Calculated properties

- Mo-Al compound MoAl5 in P6_322, no. 182, substitutional W impurity at the Mo site (WMo), 1/6 substitution: PBEsol+DMFT maximum dynamically screened moment of a d shell in the paramagnetic state 0.018 Bohr magnetons, largest instantaneous d-shell moment m_inst 1.727 Bohr magnetons
- Fe-Co-Ni compound FeCoNi2 in P-3m1, no. 164, (10-10) face, slab thickness = 6.4 Å: PBEsol+DMFT maximum dynamically screened moment of a d shell in the paramagnetic state 2.460 Bohr magnetons, largest instantaneous d-shell moment m_inst 2.716 Bohr magnetons
- Co-In compound CoIn in P6/mmm, no. 191, substitutional Mg impurity at the In site (MgIn) (site 2 of 2), 1/18 substitution: PBEsol+DMFT maximum dynamically screened moment of a d shell in the paramagnetic state 0.696 Bohr magnetons, largest instantaneous d-shell moment m_inst 1.506 Bohr magnetons
- VAl5 in P6322, (10-10) surface, 12.6 Å film: PBEsol+DMFT maximum dynamically screened moment of a d shell in the paramagnetic state 3.099 Bohr magnetons, largest instantaneous d-shell moment m_inst 3.368 Bohr magnetons